Calculated properties

formula & case & method & remark & result \\
\hline
H-capped silicon (100)-(2×1) surface, one H on each atom of the dimers & reaction Ru(C6H6)(chd) → RuC12H14(H)* (in which its Ru-C bond parts, with what it took from the surface in brackets; Ru(C6H6)(chd) = (benzene)(1,3-cyclohexadiene)ruthenium), 1.18 nm² cell & r2SCAN+rVV10 & - & d$_{TS}$(Ru–C) of the bond cleaved in the reaction 2.85 Å; minimum possible magnitude of the transition state's imaginary frequency 139 cm⁻¹ \\
bare Ru(0001) surface & reaction RuCp2 → Ru(C5H5)* + C5H5* (dissociative adsorption), 1.01 nm² cell & r2SCAN+rVV10 & crowded by its periodic images; the saddle covers only a later part of the step; the saddle may be that of another motion & length of the shortest of 5 scissile Ru–C bonds in the TS geometry 2.44 Å; TS bond length r(Ru–C), longest of 5 bonds broken in the reaction 4.78 Å; lower-bound estimate of the transition structure's imaginary frequency 50 cm⁻¹ \\
bare Al(111) & reaction Ru(dmbd)(CO)3 → Ru(dmbd)(CO)2* + CO* (dissociative adsorption; dmbd = 2,3-dimethylbutadiene), 1.10 nm² cell & r2SCAN+rVV10 & - & TS bond length of the Ru–C bond that is cleaved 2.75 Å; lower-bound estimate of the transition structure's imaginary frequency 86 cm⁻¹ \\